Calculated properties

Within DFT-HSE06, Mg4Pd2GaAl (P-6m2, No. 187) (remark: doubtful: it includes the strain energy of another functional's geometry) is found to have a formation energy of -0.58 eV per atom.
Within DFT-r2SCAN, Sc3Co2Pd (P4/mmm, No. 123) is found to have a formation energy of -0.56 eV per atom.
Within DFT-r2SCAN, Fe6GaSi (P4/mmm, No. 123) (remark: doubtful: it includes the strain energy of another functional's geometry) is found to have a formation energy of -0.09 eV per atom.
Within DFT-PBEsol, IrPb (Cmcm, No. 63) is found to have a formation energy of 0.27 eV per atom.